Calculated properties

[r2SCAN+rVV10] Y₈AsP₃Te₄ (space group R-3m): unscreened plasma energy of the conduction electrons = 3.74 eV, minimum Drude plasma frequency over polarization directions = 2.61 eV, energy of the lowest-lying plasmon = 1.46 eV, transparency window width above the plasmon energy = 0.00 eV, solar absorptance of an opaque sample = 62 %, luminous transmittance T_lum for a 10 nm thin film = 56 %